Calculated properties

Within HSE06 ΔSCF on r2SCAN+rVV10 geometries, an O atom (in C5MoO5; bonded to C; one of 3 alike) of reacted Mo(CO)6 (split into C5MoO5 (on N and Si) and CO (on N and Si)) on pristine β-Si3N4(0001) (0.67 nm⁻² coverage) (remark: not checked against measurements; the surface is metastable, as it has a lower form; other products may be lower) is found to have a core-level O 1s binding-energy shift (relative to O bonded to C in gaseous hexacarbonylmolybdenum) of -1.38 eV.

Within ωB97M-V//ωB97X-D3(BJ), the gas-phase dissociative ionization e⁻ + Zn(dmp)2 → Zn(dmp) + dmp⁺ (rearranged) + 2 e⁻ (dmp: 3-dimethylaminopropyl) (remark: not checked against measurements) is found to have a thermochemical threshold energy at 0 K of 8.33 eV.

Within r2SCAN+rVV10, the band of the Si-O stretch of OH bonded to Si (the lower in wavenumber of 2 such; one mode per cell) at the reacting site after the step O-Ru(EtCp)* + N2H4 → O-Ru(NHNH2)* + EtCpH (earlier: Ru(EtCp)(dmpd) binds at O-H and loses dmpd as Hdmpd; dmpd = 2,4-dimethylpentadienyl) on SiO2(101) (α-cristobalite, 4.9 single silanols/nm²) (cell area 1.6 nm²) (remark: the product may have lower forms) is found to have a mean length of the stretching bonds of 1.629 Å and a Cartesian force constant between the bond's two atoms (along the bond) of 26.0 eV/Å².

Within r2SCAN, an O atom (bonded to 4 Zn; 2.88 Å from the defect) at an O vacancy holding one H (charge -1; as H on metal; the missing O was bonded to 5 Zn; nearest metals Zn at 2.0 Å, Zn at 2.0 Å, Zn at 2.2 Å, Zn at 2.4 Å and Zn at 2.5 Å) in amorphous gallium zinc oxide with an atomic Ga:Zn ratio of 1:5 (remark: such values missed their lab check; a learned potential made the glass; it may ionize in a larger cell; metals trap two of the electrons, and in HSE06 such forms are almost never as stable as charge +1) is found to have a quadrupole coupling C_Q of ¹⁷O of -2.64 MHz and a field-gradient asymmetry η of 0.25.

Within r2SCAN+rVV10, a HfSSe monolayer (S-Hf-Se from the bottom) on HfSe2, the upper layer displaced by 5/12 of the long diagonal of the cell relative to AbC CaB stacking (upper-case anion and lower-case cation sites, lettered from below, strained to a common lattice, AbC AbC located at 1/3) (remark: not checked against measurements) is found to have an energy relative to AbC AbC stacking of 11.37 meV per unit cell, an interlayer spacing between the facing atomic planes of 3.149 Å and an electrostatic potential step (vacuum above minus below) of -49.4 mV.

the reaction CH3CH(CH3)OH* → CH3C(CH3)OH* + H* on Rh(111) precovered with 1.3 hfac per nm² (1.57 nm² cell, hfac: hexafluoroacetylacetonate) was studied in harmonic transition-state theory on rev-vdW-DF2 (remark: this method missed its lab check on clean surfaces' barriers; may be too fast, as any rise to the separated fragments isn't counted), where its log10 of the forward rate constant in s⁻¹ (200 °C) equals 4.3, its log10 of the forward rate constant in s⁻¹ (300 °C) equals 5.8 and its log10 of the forward rate constant in s⁻¹ (400 °C) equals 7.0.

Within ωB97M-V//ωB97X-D3(BJ), the gas-phase ion-pair formation e⁻ + CrO2(OiPr)2 → CrO2(OiPr)⁻ + OiPr⁺ (rearranged) + e⁻ (remark: not checked against measurements; the double hybrid and the other functionals disagree) is found to have a thermochemical threshold energy at 0 K of 5.76 eV.

Within HISS, an O vacancy near the interface of Al2O3 on cation-terminated In0.5Ga0.5As(001) (1.0 Å into the amorphous Al2O3 from interface 1, the upper cation-terminated (001) face of In0.5Ga0.5As against Al2O3, total charge 0, reaction: the O vacancy + H2 → 2 H on its cations) (remark: one path at one site in one model; not checked against measurements) is found to have an energy of the initial state relative to the neutral site alone and H2 in the gas of 0.58 eV, an energy of the transition state relative to the neutral site alone and H2 in the gas of 1.01 eV and an energy of the final state relative to the neutral site alone and H2 in the gas of -0.93 eV.